Calculated properties

r2SCAN ΔSCF on r2SCAN+rVV10 geometries run on hydroxylated hexagonal La2O3(0001), with 10.0 OH per nm², C atom (bonded to H and 2 C; one of 3 alike) of intact adsorbed pyridine, coverage 0.83 per nm² (remark: not checked against measurements; one of several forms of this termination; the surface is metastable, as it has a lower form) finished: initial-state part of the C 1s shift (relative to C bonded to H and 2 C in gaseous pyridine, a mean over 3 such atoms) = 0.13 eV
r2SCAN ΔSCF on r2SCAN+rVV10 geometries run on H_fcc/Ru(0001) at θ_H = 1, C atom (bonded to 2 H, C and Si) of intact adsorbed (3-aminopropyl)triethoxysilane, coverage 0.63 per nm² (remark: not checked against measurements; at best metastable, as a reacted form is lower) finished: initial-state part of the C 1s shift (relative to C bonded to 2 H, C and Si in gaseous APTES, after adding the adsorbate-free surface's work function) = 1.29 eV
r2SCAN ΔSCF on r2SCAN+rVV10 geometries run on bare (101̄0) face of beta-Si₃N₄, C atom (in a molecule with no bond to the surface; bonded to 3 H and Ga; C-Ga 1.88 Å) of intact adsorbed GaMe3, coverage 0.76 per nm² (remark: not checked against measurements; partly dissociated, with a bond stretched by over 18%; at best metastable, as a reacted form is lower) finished: initial-state part of the C 1s shift (relative to C bonded to 3 H and Ga in gaseous GaMe3) = 2.42 eV
r2SCAN ΔSCF on r2SCAN+rVV10 geometries run on bare TiO₂ anatase (101) surface, C atom (bonded to 2 O and C) of intact adsorbed EtCOOH, coverage 0.86 per nm² (remark: not checked against measurements) finished: initial-state part of the C 1s shift (relative to C bonded to 2 O and C in gaseous EtCOOH) = 1.51 eV
r2SCAN ΔSCF on r2SCAN+rVV10 geometries run on dried a-SiO₂ slab with a free OH coverage of 1.4 nm⁻² and strained Si exposed at the surface, C atom (in CH3O; bonded to 3 H and O) of reacted SiPh(OMe)3 (split into C8H11O2Si (on O) and CH3O (on Si)), coverage 0.69 per nm² (remark: not checked against measurements; one small patch, and a learned potential made the glass; the surface is metastable, as it has a lower form; other products may be lower) finished: initial-state part of the C 1s shift (relative to C bonded to 3 H and O in gaseous SiPh(OMe)3) = 0.07 eV
r2SCAN ΔSCF on r2SCAN+rVV10 geometries run on TiN(111), with a full layer of O in the places of the next N, and H on one O in three, C atom (in C12H35HfN4; bonded to 2 H, N and C; one of 4 alike) of reacted Hf(NEtMe)4 (turned into C12H35HfN4 (with H3 from the slab, on O)), coverage 0.62 per nm² (remark: not checked against measurements; an idealized termination; other products may be lower) finished: initial-state part of the C 1s shift (relative to C bonded to 2 H, N and C in gaseous Hf(NEtMe)4, after adding the adsorbate-free surface's work function) = 1.49 eV
r2SCAN ΔSCF on r2SCAN+rVV10 geometries run on uncovered (111) face of copper, C atom (bonded to 3 H and C; one of 2 alike) of intact adsorbed iPrOH, coverage 1.14 per nm² (remark: not checked against measurements) finished: initial-state part of the C 1s shift (relative to C bonded to 3 H and C in gaseous iPrOH, a mean over 2 such atoms, after adding the adsorbate-free surface's work function) = 1.04 eV
r2SCAN ΔSCF on r2SCAN+rVV10 geometries run on hydroxylated (1̄11) surface of monoclinic ZrO₂ with 4.5 bridging OH groups per nm², C atom (in C9H17N2Zr; bonded to 3 H and N; one of 4 alike) of the adsorbed product of the step O-H* + ZrCp(NMe2)3 → O-Zr(C5H5)(NMe2)2* + HNMe2, coverage 0.75 per nm² (remark: not checked against measurements; the product may have lower forms) finished: initial-state part of the C 1s shift (relative to C bonded to 3 H and N in gaseous ZrCp(NMe2)3) = 0.35 eV
r2SCAN ΔSCF on r2SCAN+rVV10 geometries run on uncovered (110) face of molybdenum, C atom (in C10H9ClHf; bonded to 2 C and Hf, and to 2 Mo of the surface) of reacted HfCp2Cl2 (split into C10H9ClHf (on Mo), H (on Mo) and Cl (on Mo)), coverage 0.89 per nm² (remark: not checked against measurements; other products may be lower) finished: initial-state part of the C 1s shift (relative to C bonded to H, 2 C and Hf in gaseous HfCp2Cl2, after adding the adsorbate-free surface's work function) = 1.00 eV